Computed values

Formula	Space group	Case	Theory	Result	observed
cesium monouranate (Cs<sub>2</sub>UO<sub>4</sub>)	I4/mmm	NM calculation	r2SCAN+rVV10	ρ 6.65 g/cm³; cohesive energy 5.59 eV atom⁻¹	Cs2UO4 (I4/mmm): density 6.57 g/cm³ (ceramic, 298 K, theoretical density from X-ray lattice parameters, hot-pressed sample, powder XRD)
As<sub>2</sub>Se<sub>2</sub>S	Cmc2<sub>1</sub>	-	HSE06+D3	net spin moment 0.00 μB/atom	-
V<sub>11</sub>Ga<sub>2</sub>Al<sub>3</sub>	P-4m2	-	DFT-PBE	ρ 5.82 g/cm³; decomposition energy (negative if stable) 1 meV/atom; cohesive energy 4.86 eV atom⁻¹; DOS at E<sub>F</sub> 1.36 per eV per atom	-
NaRh<sub>2</sub>GaP	I4mm	-	the learned potential PET-MAD, at its own relaxed structure and not DFT's	volume of the structure optimised with an ML potential alone 16.41 Å3/atom; ΔE<sub>f</sub> (MLIP-only relaxation) -0.725 eV atom⁻¹; energy above hull (E<sub>hull</sub>) from relaxation with only a machine learning interatomic potential 8 meV/atom	-
aluminium phosphide (AlP)	Cmc2<sub>1</sub>	-	DFT-HSE06	mean atomic volume 21.1 Å3/atom	-
Li2SnBr6	R-3	-	DFT-HSE06	calculated band gap 2.96 eV	-
NiMnO(SO4)	C2/m	-	DFT-r2SCAN	mean atomic volume 12.8 Å3/atom	-
NiS3	P21/m	-	DFT-PBE	ρ 2.58 g/cm³; decomposition energy (negative if stable) 100 meV/atom; cohesive energy 3.61 eV atom⁻¹	-
KNaAu<sub>2</sub>S<sub>4</sub>	P4/mnc	-	DFT-HSE06	calculated band gap 1.84 eV	-
Mn<sub>2</sub>O(PO<sub>4</sub>)	I4<sub>1</sub>/amd	-	DFT-PBE	enthalpy of formation -1.84 eV atom⁻¹	-
CaFeO<sub>2</sub>(OH)	P-3m1	-	r2SCAN+rVV10	enthalpy of formation -2.08 eV atom⁻¹	-
ordered Cs<sub>0.8</sub>Rb<sub>0.2</sub>Br	R-3m	-	r2SCAN+rVV10	net spin moment 0.00 μB/atom	-
K<sub>2</sub>CuNiCl<sub>6</sub>	P2<sub>1</sub>/c	-	r2SCAN+rVV10	ρ 3.12 g/cm³; cohesive energy 3.37 eV atom⁻¹	-
CuZnBS3	Cc	-	DFT-r2SCAN	mean atomic volume 15.8 Å3/atom	-
NaLiAl<sub>2</sub>Te<sub>4</sub>	Pc	-	DFT-HSE06	calculated direct band gap 3.30 eV; calculated band gap in the presence of spin-orbit coupling 2.96 eV; ρ 3.80 g/cm³; decomposition energy (negative if stable) 14 meV/atom	-
Be<sub>3</sub>PN	I2<sub>1</sub>2<sub>1</sub>2<sub>1</sub>	-	DFT-r2SCAN	mean atomic volume 9.5 Å3/atom	-